formula, system, theory, remark, intrinsic-atomic-orbital (IAO) charge of In (ground state) [e]
amorphous Al2O3 film on amorphous In3GaZn2O8, In atom (bonded to 4 O at 1.98 to 2.20 Å; 3.3 Å from the defect's centre; 6.7 Å into the amorphous In3GaZn2O8 from the other interface) at an O vacancy (charge 0; 6.8 Å into the amorphous In3GaZn2O8 from the interface) in a stack, HSE06 hybrid DFT, one small model of the interface; includes a wider rearrangement of the stack; atoms move off their sites, 1.17